Calculated properties

Within HSE06, Cr3Ni [Cmmm] is found to have a density of states within about 0.2 eV of the Fermi energy of 0.599 states/eV per atom and a Fermi velocity averaged over the Fermi surface of 4.627 10⁵ m/s.
Ti3Co4 [I4/mmm] was studied in EAM (force field), where its elastic modulus C44 equals 90.88 GPa, its isotropic Poisson ratio (VRH) equals 0.361, its polycrystalline longitudinal sound velocity equals 5.462 km s⁻¹, its transverse elastic wave velocity in the polycrystal equals 2.547 km s⁻¹ and its elastic Debye temperature θD equals 356.9 K.
MgMoN2 [P63/mmc] was studied in PBE0@PBE, where its calculated VBM–CBM gap equals 1.96 eV.
CrB-type zirconium monosilicide (+1.5% [100] uniaxial strain) was studied in PBEsol, where its density of states within about 0.2 eV of the Fermi energy equals 0.269 states/eV per atom, its Fermi velocity averaged over the Fermi surface equals 4.808 10⁵ m/s, its strain energy Es equals 1.949 meV/atom and its uniaxial normal stress (compression negative) equals 2.514 GPa.
Pb2SbTe2Se [Pm] was studied in WC, where its density of states within about 0.4 eV of the Fermi energy equals 0.300 states/eV per atom.
Au9Li [Pmmm] was studied in PBEsol, where its density of states within about 0.2 eV of the Fermi energy equals 0.281 states/eV per atom.
Within r2SCAN, Ga2Mg5Bi [I4/mmm] (+1.6% biaxial strain in the (001) plane) is found to have a lattice parameter along the a axis of 6.404 Å, a lattice parameter c of 8.536 Å, a calculated density of 4.459 g/cm³, an average nearest-neighbor distance of 3.111 Å, a minimum first-shell distance around Mg of 3.111 Å and a longest Mg–X distance (X = first-shell neighbor) of 3.202 Å.
Within PBEsol, Mn5Ni [P-62m] is found to have a formation energy of -0.05 eV/atom.